Calculated properties

Crystal & Space group & Functional & Magnetization M [μ_B/atom] \\
\hline
AlTaO$_4$ & Cmmm & DFT-PBE & 0.00 \\
CsGdO$_2$ & P6$_3$/mmc & DFT-r2SCAN & 0.00 \\